ZrCo2As2 (I4/mmm) was studied in PBEsol, where its energy of formation equals -0.57 eV/atom. Ti3MoC2N2 (P4mm) was studied in HSE06, where its density of states within about 0.2 eV of the Fermi level equals 0.344 states/eV per atom. Within HSE06, CdCu2SnTe4 (I-42m) (-1.6% uniaxial deformation along [001]) is found to have a calculated band gap of 0.73 eV. Ga3O8ScZn2 (R-3m) was studied in TASK, where its hole mass (harmonic mean over directions) equals 1.483 m_e. Within HISS, BiBr6K2Li (R3) is found to have a lowest optical phonon at the zone centre (negative if imaginary) of 28.84 cm⁻¹. Within PET-MAD-S 1.6 (machine-learned potential), AsSc2 (P4/nmm) is found to have an energy of formation of -1.08 eV/atom. Within r2SCAN, Sn4Ge7Si (P3m1) (-1% biaxial strain in the (0001) plane) is found to have a strain normal to the (0001) plane of 0.426 %. NbTa (Fd-3m) was studied in HSE06 (remark: doubtful: it includes the strain energy of another functional's geometry), where its energy of formation equals 0.00 eV/atom. Within PBEsol, La2NiSi2Zn (Pmm2) (remark: doubtful: it relaxed to a cell whose proportions differ from the given one's by over 8%) is found to have a bulk modulus of 88 GPa. AlCd3O6Sc (R3m) was studied in HSE06 (remark: without LO-TO splitting), where its top optical phonon equals 729 cm-1. Within r2SCAN, GaMn (Cmcm) (shear strain of +3.6% between the [100] and [010] directions) is found to have a net moment of 1.68 μB/atom. Cd2CuGaS4 (I-4) was studied in r2SCAN, where its energy of formation equals -0.77 eV/atom. Cu3In3S5Se (P31m) was studied in optB88-vdW (remark: doubtful: it includes the strain energy of another functional's geometry), where its energy of formation equals -0.53 eV/atom. BeMnO4Zn2 (I-42m) was studied in CAM-B3LYP, where its volume equals 10.7 Å³/atom. Within MACE-MPA-0 (machine-learned potential), NiRu2W (P4/mmm) (remark: without LO-TO splitting) is found to have a top optical phonon of 206 cm-1. Within PBEsol, CRhV2 (R3m) (remark: without LO-TO splitting) is found to have a top optical phonon of 744 cm-1. C3GeSi4 (Pmm2) (at a pressure of 3 GPa) was studied in LAK, where its volume equals 12.3 Å³/atom. Within r2SCAN+D3(BJ), AlAs2GaIn2P2 (Cm) (remark: doubtful: it includes the strain energy of another functional's geometry) is found to have an energy of mixing from In2GaAlAs4 and In2GaAlP4 in the Cm structure of 3.967 meV/atom. Within HSE06, Ti3Ir2Pt (P4/mmm) (+1.2% biaxial strain in the (001) plane) is found to have a volume of 15.1 Å³/atom. Ag2Au3Cu (C2/m) (+3% uniaxial deformation along [010]) was studied in PET-MAD-S 1.6 (machine-learned potential), where its energy relative to the unstrained cell equals 1.996 meV/atom and its uniaxial stress, positive in tension equals 1.477 GPa. C3Sn2 (I-4m2) was studied in HSE06, where its calculated smallest direct gap equals 0.847 eV. Within HSE06, GeO4Ti (P2/c) (keeping the SnGeO4 lattice) is found to have a calculated band gap of 3.66 eV. Within r2SCAN+rVV10, Cd2CsMg2P3 (R-3m) is found to have a mean electron mass of 0.33 m_e. Hf2Nb2CN3 (P-3m1) was studied in r2SCAN, where its energy of formation equals -1.32 eV/atom.